{"formula": "SiC", "sg": "P-6m2", "xc": "PBE", "crystal density [g/cm3]": 3.629, "average nearest-neighbor distance ⟨d_NN⟩ [angstrom]": 2.097, "a-axis lattice constant [angstrom]": 2.873, "unit-cell parameter c [angstrom]": 2.567, "shortest interatomic distance involving Si [angstrom]": 2.097, "measured": "SiC (4H, P63mc): density = 3.21 g/cm³"}
{"formula": "AgCu2Bi", "sg": "F-43m", "xc": "PET-OMat-S (machine-learned potential)", "lowest optical phonon frequency at Γ (imaginary shown as negative) [cm⁻¹]": 49.88}
{"formula": "cubic lanthanum aluminate", "sg": "Pm-3m", "case": "(111) in-plane biaxial strain of -2%", "xc": "r2SCAN", "strain energy per atom [meV/atom]": 14.01, "half-trace of the in-plane stress tensor (compression negative) [GPa]": -10.71}
{"formula": "yttrium aluminum nitride YAl2N3", "sg": "Cmc2_1", "case": "uniaxial strain ∥ [010]: +1%", "xc": "HSE06@PBE", "calculated smallest direct gap [eV]": 3.741}
{"formula": "Y3CCl5", "sg": "P-62m", "xc": "rSCAN", "electron band mass [m0]": 0.48}
{"formula": "SnSi2Ge3", "sg": "P3m1", "case": "uniaxial strain ∥ [1-100]: -1%", "xc": "PBEsol", "a-axis lattice constant [angstrom]": 4.032, "unit-cell parameter c [angstrom]": 9.962, "crystal density [g/cm3]": 4.623, "average nearest-neighbor distance ⟨d_NN⟩ [angstrom]": 2.431, "shortest Ge–neighbor distance in the first coordination shell [angstrom]": 2.399, "longest Ge–X distance (X = first-shell neighbor) [angstrom]": 2.637}
{"formula": "zinc-blende CdSe", "sg": "F-43m", "xc": "SCAN", "calculated smallest direct gap [eV]": 0.930, "measured": "band gap = 1.71 eV (zinc blende)"}
{"formula": "strontium aluminum titanium oxide SrAl2TiO6", "sg": "P4/mmm", "case": "in the BaAl2TiO6 lattice", "xc": "PBEsol", "average nearest-neighbor distance ⟨d_NN⟩ [angstrom]": 1.988, "mean distance between the strontium site and the 12 closest atoms [angstrom]": 2.757}
{"formula": "Pt2TeSe3", "sg": "P2/m", "case": "+1% biaxial strain in the (001) plane", "xc": "r2SCAN+D3(BJ)", "cell volume per atom [Å3/atom]": 21.8}
{"formula": "magnesium mercury tungsten oxide MgHgW2O8", "sg": "P2", "xc": "HSE06@PBE", "calculated smallest direct gap [eV]": 4.236}
{"formula": "Al3PAs2", "sg": "P3m1", "xc": "SevenNet-l3i5 (machine-learned potential)", "polycrystalline shear modulus in the Voigt-Reuss-Hill approximation [GPa]": 34.29, "Young's modulus (Voigt–Reuss–Hill average) [GPa]": 89.02, "elastic stiffness coefficient c11 [GPa]": 128.3, "elastic stiffness coefficient c12 [GPa]": 52.25, "elastic stiffness coefficient c13 [GPa]": 41.58, "elastic stiffness coefficient c33 [GPa]": 133.4}
{"formula": "Ga4Se3S", "sg": "P3m1", "xc": "r2SCAN+D3(BJ)", "cell volume per atom [Å3/atom]": 23.7}